RPBE ΔSCF on r2SCAN+rVV10 geometries predicts that a surface Ir atom (bonded to 9 Ir, and to Cl of the adsorbate; level with the adsorbate-free surface's top heavy atom; one of 4 alike) beside reacted InCl3 (split into Cl2In (on Ir) and Cl (on Ir)) on clean (111) surface of iridium (adsorption density 0.98 nm⁻²) (remark: its lab check passed, but had no case like this; other products may be lower) has a core-level Ir 4f7/2 binding energy (from the Fermi level, calibrated to one measured line) of 60.48 eV and a core-level Ir 4f7/2 binding-energy shift (relative to the substrate's own line) of -0.33 eV.